Calculated properties

Calculations on an adlayer of CH3O on Al/Cu-terminated η2-CuAl(001) (axes b < c < a) (supercell area of 1.23 nm²) with rev-vdW-DF2 yield an eΦ at an adsorbate coverage of 0.8 per nm² of 3.81 eV and an average QTAIM (Bader) charge per adsorbate at 0.8 nm⁻² of -0.93 e.
With RPBE on rescaled rev-vdW-DF2 geometries, we obtain for Sn_Ti defect at a depth of 0.6 Å in Si/Ti-terminated C54-TiSi2(131) (lattice parameters a < b < c, Sn moves off the lattice site on relaxation) (remark: the same calculation in rev-vdW-DF2 missed its lab check on pure metals) a substitution energy referenced to solid α-Sn and solid Ti of 2.39 eV and a segregation energy relative to the equivalent site 4.6 Å below the surface (negative if this site is favored) of -1.68 eV.
With HSE06, we obtain for a Si atom occupying a Hf lattice site paired with a C atom occupying an O lattice site in ordered Hf0.5Zr0.5O2 in Pc (polar orthorhombic phase, Hf and Zr in alternate (001) planes, charge +1, spin 1/2, on the O site with 2 Hf and 1 Zr at a mean 2.11 Å, about C1 symmetry, nucleus: Zr with 7 O at 2.02 to 2.87 Å and 1 C at 2.45 Å, 2.45 Å from the atom with the most spin) (remark: the isotropic part is numerically unsure by about 3 MHz; the isotropic part lacks core polarization) a ⁹¹Zr isotropic hyperfine coupling constant of 15.0 MHz.
Calculations on MoO2F2(g) + (CH3)3CNH2(g) → MoO2((CH3)3CNH)F(g) + HF(g) with ωB97M-V//ωB97X-D3(BJ) (remark: this method missed its lab check on transition metals' reaction enthalpies) yield a ΔH_rxn at 298 K of 21.5 kJ mol⁻¹, a Δ_rG(100 °C, 1 bar) of 32.0 kJ mol⁻¹, a Δ_rG(200 °C, 1 bar) of 35.3 kJ mol⁻¹, a Δ_rG(300 °C, 1 bar) of 38.5 kJ mol⁻¹ and a Δ_rG(400 °C, 1 bar) of 41.6 kJ mol⁻¹.
Calculations on Fe on Ga's site next to Zn on Ga's site in β-Ga2O3 in C2/m (charge 0, spin 2, on the Ga site with 4 O at a mean 1.84 Å and the Ga site with 6 O at a mean 2.00 Å, about C1 symmetry, nucleus: O with 2 Ga at 1.85 to 1.86 Å and 1 Fe at 1.92 Å, 1.92 Å from the atom with the most spin) with HSE06 yield a ¹⁷O isotropic hyperfine coupling constant of -13.5 MHz, an A_dip(¹⁷O) (A∥ = A_iso + 2A_dip) of 1.50 MHz, a ¹⁷O quadrupolar coupling constant C_Q of 6.57 MHz, an asymmetry parameter η of 0.27, a Voronoi spin population of the atom of 0.071 electrons and an integrated s spin density inside the atomic PAW sphere of 0.006 electrons.
With r2SCAN + one-dimensional multiphonon theory with HSE06 coupling, we obtain for a Sb atom occupying a La lattice site in A-La2O3 (spin magnetic moments of 0 and 1 μB in charge states 0 and -1, respectively) (remark: one charge is never the lowest (negative U); from an extrapolated curve; such values missed their lab check badly, and real capture can be far faster) a σ_n (direct multiphonon, 300 K, q = 0) of 5.5e-21 cm².
Calculations on N on S's site next to Re on Mo's site in 2H-MoS2 in P63/mmc (2H polytype, at the measured lattice, charge 0, Cs symmetry) with PBEsol yield a N–Re bond length at the defect of 2.005 Å.
With r2SCAN+rVV10//rev-vdW-DF2, we obtain for the reaction MoF5* + H* → MoF4* + HF* on Mo/Si-terminated tetragonal MoSi2(110) (remark: this method puts whole depositions too far uphill) a ΔE_r (each adsorbed species calculated separately) of 0.28 eV.
Calculations on monoclinic (P21/c) ZrO2 with N on 3.12% of the anion sites and F on 3.12% of the anion sites (stress-free, Zr32O60N2F2 cell) with LDA (remark: not checked against measurements) yield a relative energy with respect to the ferroelectric Pca2_1 phase of -46.4 meV per formula unit.
Calculations on the adsorbed product of the step O-H* + InMe3 → O-InMe2* + CH4 on bixbyite-phase Y2O3(111) after hydroxylation, with 3.1 OH/nm² in bridging positions (surface coverage 0.52 nm⁻²) with r2SCAN on r2SCAN+rVV10 geometries (remark: the product may have lower forms) yield a change in the vacuum energy level from the adsorbate-free to the adsorbate-covered surface of 0.31 eV.
Calculations on sphalerite-structure AlN:(Be,Zr) with 16.7 at.% Be and 16.7 at.% Zr relative to all cations (relaxed lattice parameters and positions (zero stress), one Al32Be8Zr8N48 SQS, no configurational averaging) with r2SCAN+rVV10 yield an effective coordination number (ECN) of Al of 4.0, a mean bond length of aluminum atoms of 1.896 Å, an effective coordination number (ECN) of Zr of 4.0, a mean bond length of zirconium atoms of 2.052 Å, an effective coordination number (ECN) of Be of 3.8 and a mean bond length of beryllium atoms of 1.828 Å.
With r2SCAN, we obtain for a K atom occupying a Be lattice site in alpha-BeO a N_unpaired (q = 0) of 1 and a N_unpaired (q = -1) of 0.0.
Calculations on AlH2(CH3)/RuAl(110) with mixed Al/Ru termination with rev-vdW-DF2 (remark: a bond is so stretched that an adsorbate may be little more than its pieces) yield a shortest adsorbate-to-substrate Al–Ru bond distance of 2.47 Å, a d_min(Al_ads-Al_surf) of 2.92 Å, a shortest adsorbate-to-substrate H–Ru bond distance of 1.66 Å, a length of the Al–C bond in the adsorbed state of 1.95 Å, a length of the C–H bond in the adsorbed state of 1.10 Å and a length of the Al–H bond in the adsorbed state of 2.02 Å.
With DD-RSH-CAM, we obtain for a Ru atom occupying a La lattice site in rhombohedral AlLaO3 (remark: less sure for a partly filled d or f shell; r2SCAN misplaces the host's 4f levels; a charge may not be stable; the host's gap may be too wide) a (2−/3−) defect level above the top of the valence band of 6.39 eV and a (2−/3−) defect level below the bottom of the conduction band of 0.02 eV.
With rev-vdW-DF2//r2SCAN+rVV10, we obtain for the ligand transfer F* + Al(CH3)3 → CH3* + AlF(CH3)2, which hands CH3 to a top Zr atom (originally bonded to 6 F; already with 1 CH3 in place of as many F) on β-ZrF4(100) (1.54 nm² cell) (remark: not checked against measurements) an adsorption energy E_ads prior to reaction, with negative values for exothermic adsorption of -0.86 eV, a final-state energy before desorption, relative to the separated reactants of -0.44 eV and an energy of the separated products relative to the separated reactants, in the most stable surface configuration found of 0.44 eV.
With r2SCAN on HSE06 geometries, we obtain for a Zn atom occupying an Al lattice site paired with a C atom occupying an Al lattice site in corundum (Al2O3) (charge +2, spin 1, about C1 symmetry, nucleus: O with 3 Al at 1.79 to 1.88 Å, 2.51 Å from the atom with the most spin) a ¹⁷O quadrupolar coupling constant C_Q of 3.33 MHz and a Voronoi spin population of the atom of 0.105 electrons.
With G0W0@r2SCAN + r2SCAN+rVV10 relaxation energies, we obtain for a H atom occupying a Te lattice site in cadmium telluride CdTe (remark: spin-orbit coupling matters here, and is left out; not converged with the cell's size; not checked against measurements) a (+/−) defect level above the top of the valence band of 1.38 eV.
Calculations on a surface Mo atom (bonded to 10 Mo, and to C and Co of the adsorbate; level with the adsorbate-free surface's top heavy atom) beside the adsorbed product of the step CCTBA → CO* + C11H10Co2O5* (CCTBA dissociates at its Co-C bond) on bare Mo(110) (coverage 0.89 per nm²) with r2SCAN ΔSCF on r2SCAN+rVV10 geometries (remark: its lab check passed, but had no case like this; the product may have lower forms) yield a Mo 3d5/2 binding energy (referenced to the Fermi level, calibrated to one measured line) of 227.79 eV, a binding energy offset of the molybdenum 3d5/2 photoemission peak from the substrate's own peak of -0.10 eV, a Mo 3d5/2 XPS shift due to initial-state effects, measured from the substrate's own peak of -0.10 eV and a screening component of the substrate-referenced molybdenum 3d5/2 binding-energy shift of 0.00 eV.
Calculations on an O atom occupying an As lattice site paired with antisite As on the Ga sublattice in gallium arsenide GaAs (charge 0, spin 1/2, about C3v symmetry, nucleus: As with 4 Ga at 2.45 to 2.51 Å, 4.54 Å from the atom with the most spin, mean of 6 alike) with r2SCAN on HSE06 geometries (remark: this charge is never the stable one; the cell is far too small for this state; the isotropic part lacks core polarization; in a test radical the isotropic part was over 25% off the all-electron value) yield a ⁷⁵As isotropic hfcc of 69.1 MHz and a b(⁷⁵As) (anisotropic hf term, A∥ = a + 2b) of 2.82 MHz.
With r2SCAN, we obtain for a Ta atom occupying a Hf lattice site paired with a N atom occupying an O lattice site in orthorhombic hafnium oxide HfO2 in Pca2_1 (most stable geometry for each charge state) (remark: not checked against measurements) a P_min (q = 0), lowest principal value of the elastic dipole tensor P_ij (P > 0 for expansion) of -3.6 eV, a middle principal value of the elastic dipole tensor P_ij at q = 0 (positive = expands the crystal) of -1.8 eV and a largest eigenvalue of the defect force-dipole tensor at charge 0 (positive when the defect expands the lattice) of -0.6 eV.
With r2SCAN+rVV10, we obtain for polar orthorhombic (Pca21) Hf0.5Zr0.5O2 with Mg on 3.12% of the cation sites and W on 3.12% of the cation sites (stress-free, single Hf15Zr15MgWO64 special quasirandom structure, collective polarization reversal through the Pbcm intermediate with oxygen crossing the cation planes) (remark: this method missed its lab check; real films switch at far lower fields) an intrinsic coercive field from the maximum slope of the switching path, forward of 16.0 MV/cm and an E_c (intrinsic, max. path slope, backward) of 15.9 MV/cm.
With r2SCAN, we obtain for vacancy-mediated Sb diffusion on the Si sublattice in zinc-blende SiC (path: the lowest for long-range travel, charge 0) (remark: not checked against measurements) a migration energy of 4.57 eV, an activation volume for migration (positive when the barrier increases with pressure) of 11.4 Å^3, a lowest slope of migration energy vs. tensile biaxial strain in the (001) plane among hop orientations of -325 meV/%, a biaxial strain sensitivity of the activation energy for migration, (001) plane, tension positive, signed maximum over orientations of -34 meV/%, a (∂E_m/∂ε)_min over orientations, uniaxial stress along [110], tension positive of -176 meV/% and an upper limit over orientations of the slope of hopping barrier versus tensile strain, uniaxial loading along [110] of 52 meV/%.
With PBEsol + non-self-consistent spin-orbit coupling on rescaled r2SCAN geometries, we obtain for a freestanding 0.65-nm-thick (0001)-oriented thin film of hexagonal Os in P6_3/mmc (slab of 3 atomic layers, ordered O adlayer (7.7 atoms/nm²) on the top surface, 300 K, transport along [1-100]) (remark: not checked against measurements) a width-normalized ballistic conductance at ΔE_F = -0.2 eV of 9.30 G₀/nm, a width-normalized ballistic conductance at ΔE_F = -0.1 eV of 8.88 G₀/nm, a width-normalized ballistic conductance at ΔE_F = +0.1 eV of 9.07 G₀/nm and a width-normalized ballistic conductance at ΔE_F = +0.2 eV of 8.73 G₀/nm.
With r2SCAN+rVV10, we obtain for an O atom (bonded to S) of intact adsorbed SO2 on Ru(0001) surface with a 1/4 ML p(2×2) oxygen adlayer in hcp hollow sites (surface coverage 0.99 nm⁻²) a d(O–S) of 1.45 Å and a perpendicular height above the outermost heavy atom of the adsorbate-free substrate of 2.0 Å.